{"compound": "indium zinc oxide (amorphous, 1 In per 3 Zn)", "system": "H atom (neighbours In at 1.82 Å (which has 4 O), Zn at 1.93 Å (3 O), Zn at 2.22 Å (4 O); nearest O at 2.58 and 2.73 Å) at an O vacancy holding two H (charge 0; as two H on metals; the missing O was bonded to 1 In and 3 Zn; nearest metals In at 2.0 Å, Zn at 2.1 Å, Zn at 2.1 Å, Zn at 2.3 Å and In at 3.3 Å)", "method": "r2SCAN", "remark": "such values missed their lab check, which had only other elements; a learned potential made the glass", "C_Q(²H) [MHz]": 0.046, "electric-field-gradient (EFG) asymmetry η": 0.52}
{"compound": "indium gallium oxide (amorphous, 2 In per 1 Ga)", "system": "H atom (neighbours In at 1.89 Å (which has 5 O), In at 1.97 Å (4 O), In at 2.28 Å (5 O); nearest O at 2.36 and 2.37 Å) at interstitial H (charge -1; as H on metal; nearest metals In at 1.9 Å, In at 2.0 Å, In at 2.3 Å, Ga at 3.2 Å and In at 3.3 Å)", "method": "r2SCAN", "remark": "such values missed their lab check, which had only other elements; a learned potential made the glass; usually not the lowest form at this charge", "C_Q(²H) [MHz]": -0.041, "electric-field-gradient (EFG) asymmetry η": 0.66}
{"compound": "amorphous oxide with a metal composition of In:Ga:Zn = 5:1:3", "system": "H atom (of a hydroxyl; nearest O at 0.968 and 2.28 Å; its O has Zn at 2.15 Å (which has 4 O), In at 2.22 Å (6 O), Zn at 2.33 Å (5 O)) at interstitial H (charge -1; as a hydroxyl; nearest metals Zn at 2.5 Å, Zn at 2.8 Å, In at 2.8 Å, In at 2.8 Å and Zn at 2.8 Å)", "method": "HSE06 on r²SCAN geometries", "remark": "such values missed their lab check, which had only other elements; a learned potential made the glass; it may ionize in a larger cell; metals trap two of the electrons, and in HSE06 such forms are almost never as stable as charge +1; includes a lasting rearrangement of the glass", "C_Q(²H) [MHz]": 0.297, "electric-field-gradient (EFG) asymmetry η": 0.01}
{"compound": "amorphous oxide with a metal composition of In:Ga:Zn = 2:3:1", "system": "H atom (of a hydroxyl; nearest O at 0.973 and 2.18 Å; its O has Zn at 2.08 Å (which has 5 O), In at 2.23 Å (6 O), In at 2.28 Å (7 O)) at interstitial H (charge +1; as a hydroxyl; nearest metals Zn at 2.5 Å, In at 2.7 Å, Zn at 2.7 Å, In at 2.8 Å and Ga at 3.1 Å)", "method": "HSE06 on r²SCAN geometries", "remark": "such values missed their lab check, which had only other elements; a learned potential made the glass; includes a lasting rearrangement of the glass", "C_Q(²H) [MHz]": 0.276, "electric-field-gradient (EFG) asymmetry η": 0.03}
{"compound": "indium zinc oxide (amorphous, 1 In per 5 Zn)", "system": "H atom (neighbours Zn at 1.68 Å (which has 3 O), In at 2.19 Å (4 O); nearest O at 2.73 and 2.93 Å) at an O vacancy holding two H (charge 0; as two H on metals; the missing O was bonded to 2 In and 2 Zn; nearest metals Zn at 1.9 Å, In at 2.2 Å, In at 2.5 Å, Zn at 2.7 Å and Zn at 3.6 Å)", "method": "HSE06 on r²SCAN geometries", "remark": "such values missed their lab check, which had only other elements; a learned potential made the glass", "C_Q(²H) [MHz]": 0.049, "electric-field-gradient (EFG) asymmetry η": 0.32}
{"compound": "amorphous In-Zn oxide (In:Zn = 1:2)", "system": "H atom (neighbours Zn at 1.66 Å (which has 3 O), Zn at 1.72 Å (5 O); nearest O at 2.39 and 2.65 Å) at interstitial H (charge -1; as H on metal; nearest metals Zn at 1.7 Å, Zn at 1.7 Å, Zn at 2.6 Å, Zn at 2.7 Å and Zn at 2.9 Å)", "method": "r2SCAN", "remark": "such values missed their lab check, which had only other elements; a learned potential made the glass; usually not the lowest form at this charge; includes a lasting rearrangement of the glass", "C_Q(²H) [MHz]": -0.039, "electric-field-gradient (EFG) asymmetry η": 0.85}
{"compound": "amorphous oxide with a metal composition of In:Ga:Zn = 2:1:1", "system": "H atom (neighbours In at 1.84 Å (which has 5 O), Ga at 1.89 Å (5 O); nearest O at 2.35 and 2.48 Å) at interstitial H (charge -1; as H on metal; nearest metals In at 1.8 Å, Ga at 1.9 Å, Ga at 2.7 Å, Ga at 3.2 Å and In at 3.2 Å)", "method": "r2SCAN", "remark": "such values missed their lab check, which had only other elements; a learned potential made the glass; the structure isn't a minimum in HSE06; usually not the lowest form at this charge; includes a lasting rearrangement of the glass", "C_Q(²H) [MHz]": 0.059, "electric-field-gradient (EFG) asymmetry η": 0.23}
{"compound": "amorphous oxide with a metal composition of In:Ga:Zn = 3:2:1", "system": "H atom (neighbours Ga at 1.62 Å (which has 4 O), In at 2.40 Å (5 O); nearest O at 2.51 and 2.51 Å) at an O vacancy holding one H (charge +1; as H on metal; the missing O was bonded to 2 In, 1 Ga and 1 Zn; nearest metals Ga at 1.8 Å, Zn at 2.1 Å, In at 2.2 Å, In at 2.5 Å and In at 3.4 Å)", "method": "r2SCAN", "remark": "such values missed their lab check, which had only other elements; a learned potential made the glass", "C_Q(²H) [MHz]": 0.065, "electric-field-gradient (EFG) asymmetry η": 0.10}
{"compound": "amorphous oxide with a metal composition of In:Ga:Zn = 1:4:1", "system": "H atom (of a hydroxyl; nearest O at 0.993 and 1.70 Å; its O has Ga at 2.06 Å (which has 5 O), In at 2.12 Å (5 O)) at interstitial H (charge -1; as a hydroxyl; nearest metals Ga at 2.4 Å, In at 2.4 Å, Ga at 2.5 Å, Zn at 2.6 Å and Ga at 2.7 Å)", "method": "LAK on r²SCAN geometries", "remark": "such values missed their lab check, which had only other elements; a learned potential made the glass; metals trap two of the electrons, and in HSE06 such forms are almost never as stable as charge +1", "C_Q(²H) [MHz]": 0.198, "electric-field-gradient (EFG) asymmetry η": 0.15}
{"compound": "amorphous oxide with a metal composition of In:Ga:Zn = 1:3:6", "system": "H atom (neighbours Zn at 1.68 Å (which has 3 O), Ga at 1.90 Å (4 O), Zn at 2.22 Å (4 O); nearest O at 2.42 and 2.46 Å) at an O vacancy with one H 4.0 Å away (charge -1; as H on metal; the missing O was bonded to 2 Ga and 2 Zn; the metals nearest to the vacant site are Ga at 1.3 Å, Zn at 1.8 Å, Zn at 2.0 Å, Zn at 3.1 Å and Ga at 3.6 Å)", "method": "r2SCAN", "remark": "such values missed their lab check, which had only other elements; a learned potential made the glass; metals trap two of the electrons, and in HSE06 such forms are almost never as stable as charge +1; includes a lasting rearrangement of the glass", "C_Q(²H) [MHz]": 0.041, "electric-field-gradient (EFG) asymmetry η": 0.31}
{"compound": "amorphous In2O3", "system": "H atom (neighbours In at 1.83 Å (which has 5 O), In at 1.96 Å (5 O); nearest O at 2.52 and 2.53 Å) at an O vacancy with one H 3.3 Å away (charge -1; as H on metal; the missing O was bonded to 3 In; the metals nearest to the vacant site are In at 1.4 Å, In at 1.9 Å, In at 2.3 Å, In at 3.1 Å and In at 3.8 Å)", "method": "HSE06 on r²SCAN geometries", "remark": "such values missed their lab check, which had only other elements; a learned potential made the glass; metals trap two of the electrons, and in HSE06 such forms are almost never as stable as charge +1", "C_Q(²H) [MHz]": 0.065, "electric-field-gradient (EFG) asymmetry η": 0.23}
{"compound": "amorphous oxide with a metal composition of In:Ga:Zn = 10:1:1", "system": "H atom (neighbours In at 1.76 Å (which has 4 O), In at 2.23 Å (5 O); nearest O at 2.58 and 2.93 Å) at an O vacancy holding one H (charge +1; as H on metal; the missing O was bonded to 2 In and 1 Ga; nearest metals In at 1.8 Å, In at 2.2 Å, Ga at 2.8 Å, In at 3.2 Å and In at 3.6 Å)", "method": "r2SCAN", "remark": "such values missed their lab check, which had only other elements; a learned potential made the glass", "C_Q(²H) [MHz]": 0.056, "electric-field-gradient (EFG) asymmetry η": 0.18}
{"compound": "amorphous oxide with a metal composition of In:Ga:Zn = 1:1:4", "system": "H atom (of a hydroxyl; nearest O at 1.008 and 1.69 Å; its O has Ga at 1.92 Å (which has 5 O), Zn at 2.00 Å (4 O), In at 2.35 Å (6 O)) at interstitial H (charge +1; as a hydroxyl; nearest metals Zn at 2.4 Å, Ga at 2.4 Å, Zn at 2.6 Å, In at 2.7 Å and Ga at 2.8 Å)", "method": "r2SCAN", "remark": "such values missed their lab check, which had only other elements; a learned potential made the glass; includes a lasting rearrangement of the glass", "C_Q(²H) [MHz]": 0.179, "electric-field-gradient (EFG) asymmetry η": 0.09}
{"compound": "amorphous In-Ga-Zn oxide (In:Ga:Zn = 4:1:1)", "system": "H atom (neighbours In at 1.85 Å (which has 4 O), In at 1.99 Å (4 O), In at 2.35 Å (4 O); nearest O at 2.44 and 2.61 Å) at an O vacancy with one H 2.5 Å away (charge -1; as H on metal; the missing O was bonded to 4 In; the metals nearest to the vacant site are In at 1.9 Å, In at 2.0 Å, In at 2.0 Å, In at 2.4 Å and In at 3.7 Å)", "method": "LAK on r²SCAN geometries", "remark": "such values missed their lab check, which had only other elements; a learned potential made the glass; the structure isn't a minimum in HSE06; it may ionize in a larger cell; metals trap two of the electrons, and in HSE06 such forms are almost never as stable as charge +1; includes a lasting rearrangement of the glass", "C_Q(²H) [MHz]": 0.060, "electric-field-gradient (EFG) asymmetry η": 0.36}
{"compound": "InGaZnO4 (amorphous, low density, 5.24 g/cm³)", "system": "H atom (of a hydroxyl; nearest O at 0.968 and 2.32 Å; its O has Zn at 1.91 Å (which has 3 O), Zn at 1.95 Å (4 O)) at interstitial H (charge +1; as a hydroxyl; nearest metals Zn at 2.5 Å, Zn at 2.6 Å, Ga at 3.3 Å, Zn at 3.4 Å and In at 3.4 Å)", "method": "LAK on r²SCAN geometries", "remark": "such values missed their lab check, which had only other elements; a learned potential made the glass; includes a lasting rearrangement of the glass", "C_Q(²H) [MHz]": 0.290, "electric-field-gradient (EFG) asymmetry η": 0.06}
{"compound": "amorphous oxide with a metal composition of In:Ga:Zn = 3:1:1", "system": "H atom (of a hydroxyl; nearest O at 1.015 and 1.59 Å; its O has Ga at 1.93 Å (which has 4 O), Zn at 2.08 Å (5 O), In at 2.22 Å (6 O)) at interstitial H (charge -1; as a hydroxyl; nearest metals Ga at 2.4 Å, Zn at 2.5 Å, In at 2.6 Å, In at 2.8 Å and In at 2.9 Å)", "method": "HSE06 on r²SCAN geometries", "remark": "such values missed their lab check, which had only other elements; a learned potential made the glass; it may ionize in a larger cell; metals trap two of the electrons, and in HSE06 such forms are almost never as stable as charge +1; includes a lasting rearrangement of the glass", "C_Q(²H) [MHz]": 0.159, "electric-field-gradient (EFG) asymmetry η": 0.07}
{"compound": "gallium zinc oxide (amorphous, 2 Ga per 1 Zn)", "system": "H atom (of a hydroxyl; nearest O at 0.971 and 2.38 Å; its O has Ga at 1.87 Å (which has 4 O), Ga at 2.03 Å (5 O)) at interstitial H (charge -1; as a hydroxyl; nearest metals Ga at 2.4 Å, Ga at 2.6 Å, Ga at 2.8 Å, Ga at 2.9 Å and Ga at 3.1 Å)", "method": "HSE06 on r²SCAN geometries", "remark": "such values missed their lab check, which had only other elements; a learned potential made the glass; metals trap two of the electrons", "C_Q(²H) [MHz]": 0.281, "electric-field-gradient (EFG) asymmetry η": 0.06}
{"compound": "amorphous In-Zn oxide (In:Zn = 1:1)", "system": "H atom (neighbours Zn at 1.64 Å (which has 3 O), Zn at 1.65 Å (3 O); nearest O at 2.45 and 2.72 Å) at interstitial H (charge -1; as H on metal; nearest metals Zn at 1.6 Å, Zn at 1.7 Å, In at 3.3 Å, Zn at 3.5 Å and In at 3.6 Å)", "method": "HSE06 on r²SCAN geometries", "remark": "such values missed their lab check, which had only other elements; a learned potential made the glass; usually not the lowest form at this charge; the sign means little, as η is near 1", "C_Q(²H) [MHz]": -0.051, "electric-field-gradient (EFG) asymmetry η": 1}
{"compound": "amorphous In-Ga-Zn oxide (In:Ga:Zn = 2:1:3)", "system": "H atom (neighbours In at 1.92 Å (which has 5 O), In at 1.96 Å (4 O); nearest O at 2.67 and 2.75 Å) at interstitial H (charge -1; as H on metal; nearest metals In at 1.9 Å, In at 2.0 Å, In at 3.0 Å, Zn at 3.5 Å and Zn at 3.6 Å)", "method": "HSE06 on r²SCAN geometries", "remark": "such values missed their lab check, which had only other elements; a learned potential made the glass; usually not the lowest form at this charge; includes a lasting rearrangement of the glass", "C_Q(²H) [MHz]": 0.065, "electric-field-gradient (EFG) asymmetry η": 0.03}
{"compound": "indium zinc oxide (amorphous, 2 In per 1 Zn)", "system": "H atom (neighbours In at 1.81 Å (which has 4 O), In at 2.16 Å (5 O); nearest O at 2.44 and 2.71 Å) at an O vacancy holding two H (charge 0; as two H on metals; the missing O was bonded to 4 In; nearest metals In at 2.1 Å, In at 2.3 Å, In at 2.4 Å, In at 2.8 Å and Zn at 3.7 Å)", "method": "LAK on r²SCAN geometries", "remark": "such values missed their lab check, which had only other elements; a learned potential made the glass", "C_Q(²H) [MHz]": 0.058, "electric-field-gradient (EFG) asymmetry η": 0.20}
{"compound": "Ga2O3 in the amorphous state", "system": "H atom (of a hydroxyl; nearest O at 0.976 and 1.94 Å; its O has Ga at 1.88 Å (which has 4 O), Ga at 1.94 Å (5 O)) at interstitial H (charge +1; as a hydroxyl; nearest metals Ga at 2.5 Å, Ga at 2.5 Å, Ga at 2.8 Å, Ga at 2.9 Å and Ga at 3.2 Å)", "method": "HSE06 on r²SCAN geometries", "remark": "such values missed their lab check, which had only other elements; a learned potential made the glass; includes a lasting rearrangement of the glass", "C_Q(²H) [MHz]": 0.262, "electric-field-gradient (EFG) asymmetry η": 0.04}
{"compound": "indium gallium oxide (amorphous, 1 In per 5 Ga)", "system": "H atom (of a hydroxyl; nearest O at 0.995 and 1.57 Å; its O has Ga at 1.95 Å (which has 4 O), Ga at 2.24 Å (5 O), In at 2.24 Å (6 O)) at interstitial H (charge +1; as a hydroxyl; nearest metals Ga at 2.4 Å, Ga at 2.5 Å, Ga at 2.6 Å, In at 2.8 Å and Ga at 2.8 Å)", "method": "LAK on r²SCAN geometries", "remark": "such values missed their lab check, which had only other elements; a learned potential made the glass", "C_Q(²H) [MHz]": 0.191, "electric-field-gradient (EFG) asymmetry η": 0.01}
{"compound": "amorphous oxide with a metal composition of In:Ga:Zn = 3:1:2", "system": "H atom (neighbours Zn at 1.84 Å (which has 3 O), Zn at 1.88 Å (3 O), In at 2.08 Å (5 O); nearest O at 2.89 and 3.02 Å) at an O vacancy holding two H (charge +2; as one H on metal and a hydroxyl; the missing O was bonded to 1 In and 2 Zn; nearest metals Zn at 1.9 Å, Zn at 2.0 Å, In at 2.1 Å, In at 3.3 Å and Ga at 3.4 Å)", "method": "HSE06 on r²SCAN geometries", "remark": "such values missed their lab check, which had only other elements; a learned potential made the glass", "C_Q(²H) [MHz]": -0.032, "electric-field-gradient (EFG) asymmetry η": 0.44}
{"compound": "amorphous Ga-Zn oxide (Ga:Zn = 5:1)", "system": "H atom (neighbours Ga at 1.56 Å (which has 3 O); nearest O at 2.43 and 2.48 Å) at an O vacancy holding one H (charge +1; as H on metal; the missing O was bonded to 3 Ga; nearest metals Ga at 1.7 Å, Ga at 2.3 Å, Ga at 2.5 Å, Ga at 2.9 Å and Ga at 3.3 Å)", "method": "HSE06 on r²SCAN geometries", "remark": "such values missed their lab check, which had only other elements; a learned potential made the glass", "C_Q(²H) [MHz]": 0.076, "electric-field-gradient (EFG) asymmetry η": 0.18}